CsCoCrF6 (space group C2/m); r²SCAN+U; net magnetization: 0.0 μ_B/atom
Zr4PdGa (space group I422); r2SCAN meta-GGA; minimum palladium–gallium bond distance d_min: 2.65 Å; minimum zirconium–gallium bond distance d_min: 2.88 Å
TlAgI3 (space group P21/m); r²SCAN+rVV10; σ_abs/V for a small spherical nanoparticle in water at λ = 400–700 nm: 6.8 μm²/μm³; σ_abs/V for a small spherical nanoparticle in water at λ = 700–1350 nm: 14 μm²/μm³
La8CoNiIr2 (space group Cmmm); r2SCAN meta-GGA; minimum lanthanum–cobalt bond distance d_min: 2.69 Å; minimum lanthanum–nickel bond distance d_min: 2.78 Å; minimum lanthanum–iridium bond distance d_min: 2.81 Å
ScFeRuSi2 (space group I-4m2); r2SCAN meta-GGA; Sc 3d electron count per atom (filled states): 1.8; E_F-referenced center of mass of the occupied Sc 3d partial DOS: -2.25 eV; Fe 3d electron count per atom (filled states): 6.7; E_F-referenced center of mass of the occupied Fe 3d partial DOS: -2.97 eV; Ru 4d electron count per atom (filled states): 7.6; E_F-referenced center of mass of the occupied Ru 4d partial DOS: -2.93 eV
Y3Mg3Ir2Zn (space group P-62m), 193Ir Mössbauer effect; r2SCAN meta-GGA; Ir isomer shift relative to Ir metal: 2.01 mm/s
Rb4NaPu3O12 (space group C2/m); r²SCAN+U; width of the fully spin-polarized energy window below the VBM: 0.58 eV; energy separation between the spin-up and spin-down conduction band minima: 0.36 eV
MnPt3 (space group Cmmm); r2SCAN meta-GGA; elastic constant C44: 114 GPa; elastic constant C55: 67.5 GPa; elastic constant C66: 106 GPa
MgTe2O5 (space group Pbcn); r2SCAN meta-GGA; energy separation between the two highest valence bands: 0.31 eV
Bi3FeO7 (space group P21); r2SCAN meta-GGA; Weiss constant θ: -252 K
Na3ScCr2S6 (space group C2/m); r2SCAN meta-GGA; net magnetization: 0.0 μ_B/atom
Nb5GaGe2 (space group I4/mcm); r2SCAN meta-GGA; Ge 4s electron count per atom (filled states): 1.2; E_F-referenced center of mass of the occupied Ge 4s partial DOS: -9.36 eV; Ge 4p electron count per atom (filled states): 2.9; E_F-referenced center of mass of the occupied Ge 4p partial DOS: -3.38 eV